Computed values

Formula & Symmetry & Functional & Elastic stiffness constant C$_{44}$ [GPa] & Polycrystalline Poisson's ratio ν (Hill average) & Polycrystalline longitudinal sound velocity [km s⁻¹] & S-wave velocity of the polycrystalline material [km s⁻¹] & Elastic Debye temperature θ$_D$ [K] \\
\hline
Ba$_2$SrAg & R3m, #160 & PET-MAD-S 1.6 (machine-learned potential) & 5.42 & 0.290 & 2.199 & 1.196 & 106.3 \\
Ru2CoAg & P3m1 & MACE-MPA-0 (machine-learned potential) & 56.66 & 0.296 & 5.307 & 2.856 & 392.6 \\
ordered Cd$_{0.2}$Zn$_{0.8}$Se$_{0.8}$Te$_{0.2}$ & R3m, #160 & DFT (PBEsol) & 19.33 & 0.324 & 3.978 & 2.030 & 233.2 \\
LiNbO3-type zinc metatitanate & R3c, #161 & rigid-ion Morse (force field) & 95.39 & 0.279 & 8.051 & 4.461 & 684.1 \\